Calculated properties

orthorhombic germanium selenide, Be on the Ge site (BeGe), Δμ_i = 0 for all elements, relative to the elemental phases by r²SCAN+rVV10 with HSE06 band edges (remark: not checked against measurements) -> defect formation energy at mid-gap -0.58 eV, ground-state defect charge for E_F − E_V = E_g/2 0.00 e
hydroxylated m-HfO₂(001) at a bridging OH coverage of 7.6 nm⁻², surface Hf atom (bonded to 6 O, and to S of the adsorbate; 1.1 Å below the adsorbate-free surface's top heavy atom) beside intact adsorbed H2S, areal coverage of 0.95 per square nanometer by r²SCAN+rVV10 -> minimum Hf–O bond length 1.99 Å, distance from Hf to its farthest bonded O neighbor 2.24 Å, r(Hf_surf–S_ads) 2.87 Å
Mo3Si [Pm-3n], dissolved Ti, rich limits set by the pure elements or spontaneous vacancies, ignoring other compounds by RPBE on r²SCAN geometries (remark: the same calculation in r2SCAN missed its lab check) -> activation energy for Mo-vacancy-mediated diffusion at equilibrium under Mo-rich conditions, referenced to the most stable site 5.01 eV, activation energy for Mo-vacancy-mediated diffusion at equilibrium under Si-rich conditions, referenced to the most stable site 4.60 eV
La,Ta-codoped polar orthorhombic Hf₀.₅Zr₀.₅O₂ (Pca2₁) with 6.25% La and 6.25% Ta on the cation sites, (001)-oriented film at +2% epitaxial strain, biaxial, one Hf₁₄Zr₁₄La₂Ta₂O₆₄ special quasirandom structure, uniform switching through the t-phase by DFT (r2SCAN) (remark: not checked against measurements) -> energy of the polarization-reversed state with respect to the starting state, for a fixed dopant arrangement -7.8 meV per formula unit, half of the polarisation reversal 2P_s along the c-axis 37.4 μC/cm2
(001)-oriented SrTiO₃/SrHfO₃ perovskite superlattice, 2/2 layers, relaxed at zero stress, Pmc2₁, referred to pseudocubic axes, a ≤ b by DFT (LDA) (remark: not checked against measurements; the cell is polar, so this may be a frozen ferroelectric's response; omits the quantum motion that keeps real SrTiO3 non-polar) -> ionic polarization P_ion (nominal charges) 11.7 μC/cm2
Sn-N bond-breaking reaction in wet etching of an oxidized tin nitride surface (modeled as the cluster Sn(OH)₃-NHSn(OH)₃) by aqueous HF, 3 additional explicit water molecules, 1 M etchant, pathway in which the metal first binds the incoming group by r²SCAN-D4/SMD//B3LYP-D4 (remark: this method missed its lab check; the metal has fewer neighbors than in many solids, so may react far more easily than its film; the metal may hold too few waters; ωB97M-V's barriers on metals are below measured ones; forms with a further bridge, which can be much lower, were left out) -> Gibbs energy of activation at 25 °C taken as the largest increase from the reactants or any preceding minimum 71.2 kJ/mol, log₁₀(k_TST/s⁻¹) per bond (25 °C, [etchant] = 1 M) 0.3
substitutional fluorine impurity (F_O) in an amorphous oxide of In and Zn in the atomic ratio 1:2, at an O position whose bonds measured 1.95 and 2.03 Å to Zn and 2.12 and 2.51 Å to In before the defect was created by HSE06 (relaxed in HSE06) (remark: a learned potential made the glass; not checked against measurements; one site in one model) -> Fermi level, counted upwards from the conduction band minimum, at which the ion takes two electrons and parts into a neutral O vacancy and a distant ion (charge +1) 0.60 eV
a-In-Ga-O (cation ratio In:Ga = 1:1), O atom (bonded to 2 In and 1 Ga; 2.90 Å from the defect) at an O vacancy holding one H (charge -1; as H on metal; the missing O was bonded to 3 In and 1 Ga; nearest metals Ga at 1.7 Å, In at 2.0 Å, In at 2.4 Å, In at 2.7 Å and In at 2.9 Å) by DFT (r2SCAN) (remark: not checked against measurements; a learned potential made the glass; the structure isn't a minimum in HSE06; it may ionize in a larger cell; metals trap two of the electrons, and in HSE06 such forms are almost never as stable as charge +1; without the cell's charged background, about 0.2 eV higher per unit of positive charge; with the core hole its sign may differ) -> initial-state oxygen 1s core-electron binding energy minus its mean value in the film without defects 0.02 eV, initial-state oxygen 1s core-electron binding energy minus that of the same atom without the defect -0.20 eV
free-standing brookite TiO₂ nanosheet with (111) faces and 4 cation layers, indexing cell 9.2 Å × 5.4 Å × 5.1 Å, HF uptake of 4 per 74 Å² per side by r²SCAN on r²SCAN+rVV10 geometries (remark: not checked against measurements) -> specific surface energy (mean of both faces, relative to the crystal and free HF at 0 K) -0.4 J/m^2, ΔE per adsorbed HF with respect to the clean film (negative when adsorption is favored) -1.588 eV
gaseous Htriaz, name: 1,3-diisopropyltriazene by binary-encounter-Bethe (BEB) theory on G0W0 levels//ωB97X-D3(BJ) (remark: not checked against measurements) -> total electron ionization cross section at 10 eV 0.277 Å², total electron ionization cross section at 12 eV 0.822 Å², total electron ionization cross section at 15 eV 2.92 Å², total electron ionization cross section at 20 eV 8.12 Å², total electron ionization cross section at 30 eV 15.9 Å², total electron ionization cross section at 50 eV 22.5 Å²
free monolayer of h-BN, one impact of a neutral 5 eV O atom, incident along the normal, on a line that passes 0.71 Å from B at the top and 0.73 Å from N at the top, slab at 0 K by RPBE on r²SCAN geometries (remark: not checked against measurements; one trajectory, not a mean) -> net energy change after the O impact: relaxed slab with the O plus whatever left it at rest, minus pristine slab plus free O -1.33 eV
cubic BAs [F-43m], Be on B's site next to interstitial H, charge 0, Cs symmetry, local vibrational mode: the 2nd highest of 5, mainly a stretch of As-H by DFT (r2SCAN) -> harmonic frequency ω 1231 cm^-1, harmonic vibrational frequency (64-site supercell, single k-point) 1188 cm^-1, harmonic frequency with the defect's H replaced by D 913 cm^-1